First-principles data

YCo$_3$GeB in P6/mmm, no. 191 by r2SCAN meta-GGA → incompressibility 183 GPa
C$_{18}$H$_{13}$BrO$_2$S in P2$_1$, no. 4 by r2SCAN+rVV10 shifted to the HSE06 gap → ideal solar cell efficiency for a 0.5 μm thick absorber with direct absorption only 6.6 %